SrCaBr2 (R-3m), -3% uniaxial strain along [1-100] by PBEsol => lowest optical phonon at the zone centre (negative if imaginary) 30.49 cm⁻¹
BaCdSn (P63/mmc) by PET-OMAD-S (machine-learned potential) (remark: without LO-TO splitting) => highest zone-center phonon 151 cm⁻¹
triclinic Hf$_2$Se$_4$Br$_3$Cl (P1) by PET-OMAD-S+D3(BJ) (machine-learned potential) => shear modulus (Hill average) 18.85 GPa, Young's modulus (Hill average) 47.02 GPa, highest zone-centre vibration of the computed cell 310.1 cm⁻¹, energy of mixing from HfSe2Cl2 and HfSe2Br2 in the P-1 structure 1.782 meV/atom, Poisson's ratio (Hill average) 0.247
cubic SnRhMnTi (F$\bar{4}$3m) by PET-OMat-S (machine-learned potential) => lowest optical phonon at the zone centre (negative if imaginary) 202.7 cm⁻¹
KNa3H2O2Cl2 (Pm) by HSE06 (remark: doubtful: it includes the strain energy of another functional's geometry) => formation energy -1.58 eV per atom
rhombohedral ordered Ca$_{0.5}$Sr$_{0.5}$F (R$\bar{3}$m) by LDA => elastic constant C13 34.97 GPa, elastic constant C33 97.36 GPa, elastic constant C44 20.44 GPa, Poisson's ratio (Hill average) 0.316, longitudinal speed of sound in a polycrystal 5.024 km/s, transverse speed of sound in a polycrystal 2.608 km/s
orthorhombic Cd$_3$Co$_2$FeRh$_3$Sc$_3$ (Imm2) by r²SCAN (remark: doubtful: it relaxed to a cell whose proportions differ from the given one's by over 8%) => magnetic moment 0.36 μB per atom
rhombohedral Pt$_2$NiIr$_2$ (R$\bar{3}$m) by PBEsol => elastic constant C13 189.3 GPa, elastic constant C33 489.7 GPa, elastic constant C44 127.3 GPa, largest spin moment on one atom 0.424 μB, Poisson's ratio (Hill average) 0.299, longitudinal speed of sound in a polycrystal 4.965 km/s
orthorhombic HfTi$_2$CN$_2$ (Imm2), constrained to the Ti$_2$NbCN$_2$ lattice by HSE03 => calculated band gap 0.00 eV
tetragonal PdBa$_2$H$_4$ (I4/mmm) by PBEsol => elastic constant C33 52.65 GPa, elastic constant C44 5.91 GPa, Poisson's ratio (Hill average) 0.337, longitudinal speed of sound in a polycrystal 3.081 km/s, transverse speed of sound in a polycrystal 1.528 km/s, elastic Debye temperature 198.8 K
Ti6RuTe2 (P-62m) by mBEEF => density of states within about 0.2 eV of the Fermi level 0.917 states/eV per atom
trigonal GaInPSb (P3m1), under biaxial strain of -3% in the (0001) plane by LAK => density of states within about 0.2 eV of the Fermi level 0.144 states/eV per atom